Computed values

At the PBEsol+SOC level, Pd2B (Pnnm, #58) (uniaxial strain ∥ [001]: +1%) shows a N(E) within ~0.2 eV of E_F of 0.281 states/eV per atom.

According to MACE-MPA-0 (machine-learned potential), Cu2AlSi2 (P-3m1, #164) has a lowest optical phonon frequency at Γ (imaginary shown as negative) of -69.37 cm⁻¹.

According to rVV10, H2As2ZrO6 (P-3, #147) (remark: doubtful) has a reciprocal of the direction-averaged inverse hole effective mass of 1.036 mₑ.

According to PET-MAD-S 1.6 (machine-learned potential), Rh2Sn3Pb (Fmm2, #42) (P = 12 GPa) has a lowest optical phonon frequency at Γ (imaginary shown as negative) of 91.79 cm⁻¹.

At the MACE-MPA-0 (machine-learned potential) level, Mg2CdO3 (Immm) shows an atomic volume of 11.1 Å³ per atom.

At the DD-RSH-CAM level, ScInN2 (R-3m, #166) (P = 3 GPa) shows a calculated bandgap of 3.29 eV.

At the MACE-MPA-0 (machine-learned potential) level, CsMgN3O6 (R3, #146) shows a lowest optical phonon frequency at Γ (imaginary shown as negative) of 75.79 cm⁻¹.

At the LDA level, Zr3RuCd2 (P4/mmm, #123) shows an atomic volume of 19.2 Å³ per atom.

At the PBEsol level, Ca4Sn2SeO7 (Pm, #6) (remark: without LO-TO splitting) shows a top zone-centre optical mode of 585 cm⁻¹.

At the LAK level, BaSnSeTe (Pmm2, #25) shows an electron effective mass of 0.40 mₑ.

According to WC, Rb2LaBiSe4 (P2/m, #10) has a reciprocal of the direction-averaged inverse hole effective mass of 0.604 mₑ.

According to PET-OMAD-S (machine-learned potential), Y2AgAu (Fm-3m, #225) has a bulk modulus B_0 of 80 GPa.